When the (001) scheelite-type KTcO₄ surface (t_film = 6.3 Å) is calculated with r2SCAN meta-GGA, the ionization potential (IP) is 7.87 eV.